{"formula": "monoclinic Fe₃Ga₃O₈", "sg": "C2/m, no. 12", "xc": "r²SCAN+U", "magnetic moment per atom [μB/atom]": 0.00}
{"formula": "BiAu3I6", "sg": "P312", "xc": "r²SCAN+rVV10", "magnetic moment per atom [μB/atom]": 0.00}
{"formula": "monoclinic Li₄MoAs₃", "sg": "C2/m, no. 12", "xc": "DFT-r2SCAN", "magnetic moment per atom [μB/atom]": 0.00}
{"formula": "cubic LiMnNiSi", "sg": "F4̄3m, no. 216", "xc": "DFT-r2SCAN", "magnetic moment per atom [μB/atom]": 1.02}
{"formula": "cubic ScPdCuGa", "sg": "F4̄3m, no. 216", "xc": "DFT-r2SCAN", "magnetic moment per atom [μB/atom]": 0.00}
{"formula": "monoclinic Cu₃Hg₂S₂Cl₃", "sg": "C2/m, no. 12", "xc": "r²SCAN+rVV10", "magnetic moment per atom [μB/atom]": 0.00}
{"formula": "orthorhombic ZrSCl", "sg": "Pmmn, no. 59", "xc": "DFT-r2SCAN", "magnetic moment per atom [μB/atom]": 0.00}
{"formula": "NaSr", "sg": "Cmcm", "xc": "DFT-PBE", "magnetic moment per atom [μB/atom]": 0.00}
{"formula": "monoclinic Al(OH)F₂·H₂O", "sg": "Cm, no. 8", "xc": "r²SCAN+rVV10", "magnetic moment per atom [μB/atom]": 0.00}
{"formula": "orthorhombic YIrGe", "sg": "Pnma, no. 62", "xc": "DFT-r2SCAN", "magnetic moment per atom [μB/atom]": 0.00}
{"formula": "tetragonal CeScSi", "sg": "I4/mmm, no. 139", "xc": "DFT-PBE", "magnetic moment per atom [μB/atom]": 0.56}
{"formula": "Sc3NiPd2Ga3", "sg": "P-62m", "xc": "DFT-r2SCAN", "magnetic moment per atom [μB/atom]": 0.00}
{"formula": "orthorhombic KAgFeSe₂", "sg": "Cccm, no. 66", "xc": "DFT-r2SCAN", "magnetic moment per atom [μB/atom]": 0.00}
{"formula": "orthorhombic KCdF3", "sg": "Pnma", "xc": "DFT-r2SCAN", "magnetic moment per atom [μB/atom]": 0.00}
{"formula": "V3NiSb4", "sg": "Pma2", "xc": "DFT-r2SCAN", "magnetic moment per atom [μB/atom]": 0.00}
{"formula": "cubic CsK₂Bi", "sg": "Fm3̄m, no. 225", "xc": "DFT-r2SCAN", "magnetic moment per atom [μB/atom]": 0.00}
{"formula": "monoclinic RbRu₂O₅(OH)", "sg": "Cm, no. 8", "xc": "r²SCAN+rVV10", "magnetic moment per atom [μB/atom]": 0.00}
{"formula": "tetragonal NaMg₂InTe₄", "sg": "I4̄2m, no. 121", "xc": "r²SCAN+rVV10", "magnetic moment per atom [μB/atom]": 0.00}
{"formula": "trigonal Nb₂CS₂", "sg": "P3̄m1, no. 164", "xc": "DFT-PBE", "magnetic moment per atom [μB/atom]": 0.00}
{"formula": "Y3TiSb5", "sg": "P63/mcm", "xc": "r²SCAN+rVV10", "magnetic moment per atom [μB/atom]": 0.00}
{"formula": "triclinic ordered ZrMoI₂.₅Cl₄.₅", "sg": "P1, no. 1", "xc": "r²SCAN+U", "magnetic moment per atom [μB/atom]": 0.00}
{"formula": "tetragonal CdFeCl₄", "sg": "P4̄2c, no. 112", "xc": "r²SCAN+U", "remark": "the magnetic order is undecided", "magnetic moment per atom [μB/atom]": 0.67}
{"formula": "LiVRh2", "sg": "Fm-3m", "xc": "DFT-r2SCAN", "magnetic moment per atom [μB/atom]": 0.00}
{"formula": "orthorhombic BaCrHO₂", "sg": "Cmcm, no. 63", "xc": "DFT-PBE", "magnetic moment per atom [μB/atom]": 0.00}
{"formula": "Lu2CuRuO6", "sg": "P21/m", "xc": "DFT-r2SCAN", "magnetic moment per atom [μB/atom]": 0.00}
{"formula": "monoclinic Mg₂Ga₂O₅", "sg": "Cm, no. 8", "xc": "DFT-r2SCAN", "magnetic moment per atom [μB/atom]": 0.00}
{"formula": "α-GaPO4", "sg": "P3121", "xc": "DFT-r2SCAN", "magnetic moment per atom [μB/atom]": 0.00}
{"formula": "cubic PtGe₂", "sg": "Pa3̄, no. 205", "xc": "DFT-PBE", "magnetic moment per atom [μB/atom]": 0.00}
{"formula": "orthorhombic Zr₃N₃TeF", "sg": "Cmcm, no. 63", "xc": "r²SCAN+rVV10", "magnetic moment per atom [μB/atom]": 0.00}
{"formula": "orthorhombic ordered InI₀.₅Cl₀.₅", "sg": "Amm2, no. 38", "xc": "DFT-r2SCAN", "magnetic moment per atom [μB/atom]": 0.00}
{"formula": "tetragonal SrRu₂Si₂", "sg": "I4/mmm, no. 139", "xc": "DFT-PBE", "magnetic moment per atom [μB/atom]": 0.00}
{"formula": "trigonal RbZr₂N₃", "sg": "P3̄m1, no. 164", "xc": "DFT-r2SCAN", "magnetic moment per atom [μB/atom]": 0.00}